- Pb3Sn3Se2Te4 (space group Cm): r2SCAN+rVV10 (remark: doubtful) effective mass of electrons 0.13 mₑ
- FeNaRb2Br6 (space group Fm-3m), on the lattice of Cs2NaFeBr6: mBEEF (remark: doubtful) effective mass of electrons 4.31 mₑ